Calculated properties

HSE gives the Ga-vacancy pair (Ga_Zr–V_O) in baddeleyite (zirconia) (charge -2, spin 1/2, on the O site with 3 Zr at a mean 2.09 Å, about C1 symmetry, nucleus: Zr with 7 O at 2.04 to 2.27 Å, 3.46 Å from the atom with the most spin) (remark: hardly checked against measurements for such a metal; the orbital term is left out, and may be large; the isotropic part lacks core polarization) an anisotropic component (A∥ − A_iso)/2 of the ⁹¹Zr hyperfine tensor of 0.72 MHz.